## zincblende SiGe, complex formed by hydrogen in an interstitial position and a carbon atom occupying a silicon lattice site, an ordered alloy, net spin 1 μB at charge 0 and 0 μB at charge -1, in a metastable form at charge -1
DFT-HSE06 results
remark: the same atoms are lower as another defect
mass-weighted displacement ΔQ between the charge states (0/-1): 2.81 amu^½ Å
largest displacement of an atom between the charge states (0/-1): 0.26 Å